Simulation summary

Within DFT (PBEsol), TiO$_2$ in its anatase form ((112) epitaxial film at a biaxial misfit strain of -0.5%, C2/c phase) (remark: not checked against measurements) is found to have an elastic strain energy relative to the stress-free state of 1.2 meV per formula unit and a mean in-plane stress σ$_∥$ (tension positive) of -1.1 GPa.